Simulation summary

Q: What does TM give for AlSH (space group P$\bar{6}$m2, #187)?
A: The heat of formation is -0.22 eV per atom.

Task: estimate the HSE06 hybrid DFT result for BeZn2SeTe2 (space group Imm2).
Answer: heat of formation -0.63 eV per atom

Task: estimate the r2SCAN meta-GGA result for Co3Sb (space group Pm-3m).
Answer: heat of formation 0.26 eV per atom

Q: What does r2SCAN+rVV10 give for AlGa$_4$P$_2$As$_3$ (space group Imm2, #44) (remark: doubtful: it includes the strain energy of another functional's geometry)?
A: The heat of formation is -0.49 eV per atom.

Q: What does r2SCAN meta-GGA give for Sn$_2$LaCsO$_6$ (space group P4/mmm, #123)?
A: The heat of formation is -2.33 eV per atom.

Q: What does GGA-PBEsol give for IrMo (space group Pnma, #62)?
A: The heat of formation is -0.31 eV per atom.

Q: What does rev-vdW-DF2 give for Zr$_2$S$_2$SeTe (space group Cm, #8)?
A: The heat of formation is -1.42 eV per atom.

Task: estimate the DFT-LDA result for CdMg$_2$Te$_3$ (space group I4/mmm, #139) (remark: doubtful: it includes the strain energy of another functional's geometry).
Answer: heat of formation -0.62 eV per atom

Q: What does OFR2 give for tetragonal lutetium digermanate (remark: doubtful: it includes the strain energy of another functional's geometry)?
A: The heat of formation is -2.65 eV per atom.

Q: What does r2SCAN+D3(BJ)-ATM give for CuBiS (space group P1)?
A: The heat of formation is -0.19 eV per atom.

Task: estimate the SevenNet-l3i5 (machine-learned potential) result for Ag$_3$SH$_2$ (space group Immm, #71) (remark: doubtful: it relaxed to a cell whose proportions differ from the given one's by over 8%).
Answer: heat of formation 0.30 eV per atom

Task: estimate the GGA-PBEsol result for Zn2InSb2 (space group P-3m1).
Answer: heat of formation 0.02 eV per atom

Q: What does SCAN give for Pd$_9$HfSi$_2$ (space group P4/mmm, #123) (remark: doubtful: it includes the strain energy of another functional's geometry)?
A: The heat of formation is -0.60 eV per atom.

Q: What does DFT-LDA give for CuAg$_7$ (space group Fm$\bar{3}$m, #225)?
A: The heat of formation is 0.05 eV per atom.

Q: What does GGA-PBEsol give for La3Ni2O6 (space group I4/mmm)?
A: The heat of formation is -2.57 eV per atom.

Task: estimate the r2SCAN meta-GGA result for TaPb$_2$O$_4$ (space group I4/mmm, #139).
Answer: heat of formation -1.94 eV per atom